Simulation summary

1. Sn2SiGeS4Se4 [#2]: SevenNet-l3i5 (machine-learned potential) (remark: doubtful: it includes the strain energy of another functional's geometry) alloy formation enthalpy from the C2/m parent compounds SnGeS2Se2 and SnSiS2Se2 1.417 meV/atom